Calculated properties

formula & space group & case & functional & result & measured \\
\hline
Zr$_2$NiP & P2$_1$/m & - & DFT (r2SCAN) & density ρ 6.77 g/cm3; energy above the convex hull of competing phases -34 meV/atom; energy of cohesion 5.94 eV atom⁻¹; DOS at the Fermi level 0.59 per eV per atom & - \\
Cs$_2$PBr$_5$ & I4mm & - & DFT (r2SCAN) & bulk elastic modulus 10 GPa & - \\
cubic Nb$_3$Sn & - & - & DFT (r2SCAN) & energy liberated on incorporation of H$_2$ 1.14 eV per molecule; first-step gravimetric H$_2$ capacity 0.25 % & - \\
ScTi$_9$N$_9$ & P$\bar{1}$ & - & DFT (r2SCAN) & average volume per atom 10 Å³ per atom & - \\
Pd(AsF$_6$)$_2$ & P$\bar{1}$ & - & r2SCAN+rVV10 & maximum magnetic moment on an individual atom 1.47 Bohr magnetons; net magnetization 0.00 T; magnetic energy difference ΔE = E$_{other}$ − E$_{FM}$ (lowest-energy other order) -1 meV per magnetic atom & - \\
Fe$_3$O$_4$ & Cmcm & u: 6.2, double counting: following, bands: pbesol, kelvin: 600 & PBEsol+DMFT at 600 K with U = 6.2 eV & magnetic-ion share of the DMFT DOS at the gap edge where that share is smaller (0 if gapless or if a wide band sets the gap) 35 % & - \\
Pb$_3$Ga$_4$O$_{12}$ & P$\bar{1}$ & - & r2SCAN+rVV10 & heat of formation -1.5 eV atom⁻¹ & - \\
LiInSe$_2$ & R$\bar{3}$m & - & G₀W₀@r2SCAN & lowest direct E$_g$^QP (G0W0 from r2SCAN) 2.27 eV; r2SCAN-based G0W0 direct–fundamental gap difference 0.28 eV & LiInSe2 (Pna21): band gap = 2.83 eV (298 K) \\